P42/nmc ZrO2(001) on Im-3m Mo(100)
functional: r2SCAN+rVV10
remark: an idealized interface; this method failed its lab check
clamped-ion interfacial 1/C: -1.6 m²/F
additional equivalent oxide thickness (EOT) with clamped ions: -0.6 Å

amorphous Y0.7Zr0.3O1.65 on Si
functional: dielectric-dependent PBE0
remark: a learned potential made the glass; this method failed its lab check
calculated electronic band gap of the insulating layer: 6.032 eV

rhombohedral Al2O3(0001)/cubic RuTe2(111) heterointerface
functional: r2SCAN+rVV10 with HSE06 band edges
E_v(Al2O3) - E_v(RuTe2): -0.15 eV
E_c(Al2O3) - E_c(RuTe2): 7.35 eV

cubic NaI(100) contacted by cubic Ta(100)
functional: r2SCAN+rVV10 with HSE06 band edges
remark: this method failed a lab check: a barrier's change between two metals on one substrate
n-type barrier height: 0.78 eV
p-type barrier height: 3.69 eV

amorphous La2Si2O7 on top of WSe2 monolayer
functional: r2SCAN with hybrid band edges
remark: a learned potential made the glass; this method failed its lab check
electron barrier height: 2.345 eV
hole barrier height: 2.643 eV

YZn3/6H-SiC(000-1) Schottky junction
functional: r2SCAN with HSE06 band edges
remark: this method failed its lab check
n-type barrier height: 1.85 eV
p-type barrier height: 1.06 eV

largely disordered IrTi on top of amorphous HfO2
functional: DFT-r2SCAN
remark: a learned potential made the glass
vacuum work function of the electrode cleaved from the insulator: 3.680 eV
work of adhesion W_ad for rigid separation: 4.149 J m⁻²

Al3Ag on top of amorphous Al2O3
functional: DFT-r2SCAN
remark: a learned potential made the glass; this method failed a lab check: effective work function on HfO₂
eWF: 3.782 eV

cubic PtSn2(111) on an orthorhombic Nb5B6(010) substrate
functional: r2SCAN+rVV10
work of separation: 2.64 J m⁻²
smallest cross-interface atomic separation: 2.61 Å
Φ(PtSn2) − Φ(Nb5B6): 0.26 eV

cubic Mg3P2(100) contacted by cubic PrCd(100)
functional: r2SCAN+rVV10 with HSE06 band edges
remark: this method failed a lab check: a barrier's change between two metals on one substrate; 4f levels left out
n-type barrier height: 0.62 eV
p-type barrier height: 1.61 eV

Zr(0001) on NaCl(001) (rock salt structure)
functional: r2SCAN+rVV10
remark: this method failed a lab check: a work of adhesion's change between two substrates
work of separation: 0.58 J m⁻²
work of adhesion (limited to the metal's work of cohesion): 0.58 J m⁻²
equilibrium wetting angle θ_eq: 135 °

amorphous Ta0.7Al0.3O2.2 on top of GaN
functional: r2SCAN with hybrid band edges
remark: a learned potential made the glass
hole barrier height: 1.272 eV

cubic RuTe2(111)/rhombohedral ZrCl2(0001) heterointerface
functional: r2SCAN+rVV10 with HSE06 band edges
E_v(RuTe2) - E_v(ZrCl2): -0.73 eV
E_c(RuTe2) - E_c(ZrCl2): -1.40 eV

TaC(100)–MoSe2 monolayer interface
functional: r2SCAN+rVV10
work of adhesion W_adh for rigid separation: 0.652 J m⁻²
monolayer–substrate separation: 3.072 Å
contact work function: 3.646 eV
E_vac(with sheet) − E_vac(without sheet): 0.482 eV

Pt(001) on HfO2(111) (baddeleyite structure)
functional: r2SCAN+rVV10
equilibrium interfacial distance d_0: 1.78 Å

Lu3Si5/Ge(100) Schottky junction
functional: r2SCAN with HSE06 band edges
n-type barrier height: 0.19 eV
p-type barrier height: 0.46 eV

cubic SiGe(110) contacted by tetragonal RuO2(100)
functional: r2SCAN+rVV10 with HSE06 band edges
remark: this method failed a lab check: a barrier's change between two metals on one substrate
n-type barrier height: 0.88 eV
p-type barrier height: 0.12 eV

Gd/GaN(10-10) Schottky junction
functional: r2SCAN with HSE06 band edges
remark: this method failed its lab check; 4f levels left out
n-type barrier height: 0.82 eV
p-type barrier height: 2.34 eV

orthorhombic SrCO3(001) on a tetragonal AlGaAs2(112) [zincblende (110)] substrate
functional: r2SCAN+rVV10
work of separation: 0.65 J m⁻²
smallest cross-interface atomic separation: 1.82 Å
dipole potential step across the interface: -2.19 eV

monoclinic Ta2Te3(20-1) on a cubic MgAu(100) substrate
functional: r2SCAN+rVV10
work of separation: 0.98 J m⁻²
smallest cross-interface atomic separation: 2.70 Å
Φ(Ta2Te3) − Φ(MgAu): 1.39 eV

P63/mmc InGaO3(10-12) on P21/c Ba3As14(001)
functional: r2SCAN+rVV10 with HSE06 band edges
E_v(InGaO3) - E_v(Ba3As14): -2.52 eV
E_c(InGaO3) - E_c(Ba3As14): -0.98 eV

Pt2Si/SiGe(100) Schottky junction
functional: DFT-r2SCAN
interfacial energy: 0.38 J m⁻²

tetragonal Ba4As2O(001) on a hexagonal AlN(11-20) substrate
functional: r2SCAN+rVV10
work of separation: 1.03 J m⁻²
smallest cross-interface atomic separation: 2.61 Å
dipole potential step across the interface: -0.64 eV

AlSb0.4375As0.5625/Al0.75Ga0.25As0.625Sb0.375 heterojunction, pseudomorphic on InP(001)
functional: HSE06 + SOC
E_c(Al0.75Ga0.25As0.625Sb0.375) - E_c(AlSb0.4375As0.5625): 0.101 eV
E_v(AlSb0.4375As0.5625) - E_v(Al0.75Ga0.25As0.625Sb0.375): -0.126 eV
calculated energy gap of AlSb0.4375As0.5625: 1.553 eV
calculated energy gap of Al0.75Ga0.25As0.625Sb0.375: 1.528 eV